Simulation summary

Calculations on an isolated sheet of rhombohedral Se2SnZn [R3m, #160] (thickness 1 layer) with PBE+D3(BJ) (remark: doubtful) yield an effective mass of electrons of 0.44 mₑ.

Calculations on triclinic Ge2MgO5 [P-1, #2] with GGA-PBE yield an effective mass of electrons of 0.29 mₑ.

With r2SCAN+D3(BJ), we obtain for an isolated sheet of orthorhombic ClGaTe [Pnnm, #58] (thickness of 2 layers) an effective mass of electrons of 0.31 mₑ.

Calculations on Hf3ZrO4S2Te2 [P1] with DFT-LDA yield an effective mass of electrons of 0.71 mₑ.